Computed values

Sm₂TcAl₃ (space group P6₃/mmc, hexagonal) by r²SCAN → twice the first moment of the Eliashberg function α²F(ω) in r2SCAN 117 meV², logarithmic moment ω_log of the Eliashberg spectral function at the r2SCAN level 14.9 meV
PdSb₂ (space group Pa-3, cubic) by r²SCAN → twice the first moment of the Eliashberg function α²F(ω) in r2SCAN 61 meV², logarithmic moment ω_log of the Eliashberg spectral function at the r2SCAN level 11.5 meV, thermodynamic critical field Hc at 0 K 0 mT
Ba3Sn2N2 (space group P21/m) by r²SCAN → twice the first moment of the Eliashberg function α²F(ω) in r2SCAN 141 meV², logarithmic moment ω_log of the Eliashberg spectral function at the r2SCAN level 14.8 meV
low-temperature covellite (CuS) by r²SCAN → twice the first moment of the Eliashberg function α²F(ω) in r2SCAN 118 meV², logarithmic moment ω_log of the Eliashberg spectral function at the r2SCAN level 8.7 meV
anti-CdI2-type Ta₂C by r²SCAN → twice the first moment of the Eliashberg function α²F(ω) in r2SCAN 250 meV², logarithmic moment ω_log of the Eliashberg spectral function at the r2SCAN level 20.1 meV
Hf₃InC₂ MAX phase by r²SCAN → twice the first moment of the Eliashberg function α²F(ω) in r2SCAN 289 meV², logarithmic moment ω_log of the Eliashberg spectral function at the r2SCAN level 21.2 meV
Y₂CdGe₂ (space group P4/mbm, tetragonal) by r²SCAN → twice the first moment of the Eliashberg function α²F(ω) in r2SCAN 74 meV², logarithmic moment ω_log of the Eliashberg spectral function at the r2SCAN level 13.8 meV
NdPt₂B (space group P6₂22, hexagonal) by r²SCAN → twice the first moment of the Eliashberg function α²F(ω) in r2SCAN 170 meV², logarithmic moment ω_log of the Eliashberg spectral function at the r2SCAN level 13.4 meV